{"compound": "single tungsten adatom on gold (111) subjected to 1.5% in-plane biaxial compression", "method": "transition-state theory on PBEsol with r2SCAN+rVV10's prefactor", "remark": "not checked against measurements; the adatom is metastable, as it's lower once it enters or rearranges the surface; the prefactor is assumed, and may be tenfold off", "rate per path of exchange with a surface atom (25 °C) [s⁻¹]": 3.3e+07, "rate per path of exchange with a surface atom (100 °C) [s⁻¹]": 2.9e+08, "rate per path of exchange with a surface atom (250 °C) [s⁻¹]": 3.5e+09, "rate per path of exchange with a surface atom (400 °C) [s⁻¹]": 1.4e+10}
{"compound": "amorphous InGaZnO_x (In/Ga/Zn molar ratio 5/1/6)", "system": "O atom (bonded to 1 In and 3 Zn; 3.56 Å from the defect) at interstitial H (charge -1; as a hydroxyl; nearest metals Zn at 2.3 Å, Zn at 2.4 Å, Zn at 2.5 Å, In at 2.9 Å and Zn at 2.9 Å)", "method": "HSE06 on r2SCAN geometries", "remark": "such values missed their lab check; a learned potential made the glass; it may ionize in a larger cell; metals trap two of the electrons, and in HSE06 such forms are almost never as stable as charge +1; includes a lasting rearrangement of the glass", "quadrupole coupling C_Q of ¹⁷O [MHz]": -1.73}
{"compound": "hydroxylated (0001) surface of α-Al2O3 with a bridging OH density of 15.3 nm⁻²", "system": "C atom (in a molecule with no bond to the surface; bonded to H, C and N; one of 2 alike) of intact adsorbed 1,3-dimethylimidazol-2-ylidene, θ = 0.73 nm⁻²", "method": "PBEsol ΔSCF on r2SCAN+rVV10 geometries", "core-level C 1s binding energy (from the vacuum level of the adsorbate-free surface, calibrated to one measured line) [eV]": 290.69}
{"compound": "gas-phase dissociative ionization WF6(thf) + e⁻ → WF6⁺ + C4H8O + 2 e⁻", "system": "thf: tetrahydrofuran", "method": "PBE0-D3(BJ)//ωB97X-D3(BJ)", "remark": "not checked against measurements", "thermochemical threshold energy at 0 K [eV]": 13.87}
{"compound": "Zn-O bond cleavage in Zn(OH)(H2O)2-OZn(OH)(H2O)2 (a cluster model for In, Ga, Zn or Sn oxides such as IGZO or ITO) by H2PO4⁻ in aqueous solution", "system": "3 addl. explicit H2O, 1 M etchant, alt. path (not lowest found), ligand association at the metal first", "method": "LC-ωPBE-D3(BJ)/SMD//B3LYP-D4", "remark": "this method missed its lab check; the metal has fewer neighbors than in many solids, so may react far more easily than its film; the metal may hold too few waters; ωB97M-V's barriers on metals are below measured ones; forms with a further bridge, which can be much lower, were left out", "Gibbs energy barrier at 25 °C (largest rise from the reactants or any minimum reached first) [kJ/mol]": 19.3}
{"compound": "ScAl7N8", "space_group": "Cm", "system": "Na on Sc's site, an ordered alloy", "method": "HSE06", "remark": "this charge state isn't settled", "distance from the Na atom to its nearest neighbour, N (charge +1) [Å]": 2.17, "displacement of the Na atom from the lattice site (charge +1) [Å]": 0.06, "distance from the Na atom to its nearest neighbour, N (charge 0) [Å]": 2.14, "displacement of the Na atom from the lattice site (charge 0) [Å]": 0.07}
{"compound": "CoSi2 (cobalt disilicide)", "space_group": "Fm-3m, no. 225", "system": "In substitutional on Si, chemical potentials bounded by the elemental phases or spontaneous vacancy formation, competing compounds not considered", "method": "optB86b-vdW on r2SCAN geometries", "remark": "not checked against measurements; may not be converged with the cell's size", "solution energy (Co-rich, In from bulk In) [eV]": 1.35, "solution energy (Si-rich, In from bulk In) [eV]": 2.02}
{"compound": "amorphous indium zinc oxide with an atomic In:Zn ratio of 1:2", "system": "O atom (bonded to 2 In and 2 Zn; 2.86 Å from the defect) at an O vacancy holding two H (charge 0; as two H on metals; the missing O was bonded to 2 In and 2 Zn; nearest metals In at 2.1 Å, Zn at 2.2 Å, Zn at 2.4 Å, In at 2.8 Å and Zn at 3.0 Å)", "method": "HSE06 on r2SCAN geometries", "remark": "such values missed their lab check; a learned potential made the glass; includes a lasting rearrangement of the glass; the sign means little, as η is near 1", "quadrupole coupling C_Q of ¹⁷O [MHz]": 2.03}